Computed values

PBEsol on HSE06 geometries gives a vanadium dopant on a Si site in 4H-SiC (4H polytype, charge -1, spin 1, on the quasi-cubic site of Si, about C3v symmetry, nucleus: C with 3 Si at 1.85 Å and 1 V at 2.06 Å, 2.06 Å from the atom with the most spin) an isotropic HFCC for ¹³C of -12.3 MHz, an axial component b of the carbon-13 hyperfine tensor (A∥ = a + 2b) of 0.50 MHz and a local spin population from Voronoi analysis of 0.009 electrons.

PBEsol on HSE06 geometries gives a Hg substitutional (HgC) in cubic C in Fd-3m (charge 0, spin 1, about C2v symmetry, nucleus: C with 3 C at 1.47 to 1.51 Å and 1 Hg at 1.91 Å, 3.14 Å from the atom with the most spin, mean of 2 alike) an isotropic HFCC for ¹³C of 2.72 MHz, an axial component b of the carbon-13 hyperfine tensor (A∥ = a + 2b) of 7.18 MHz and a local spin population from Voronoi analysis of 0.127 electrons.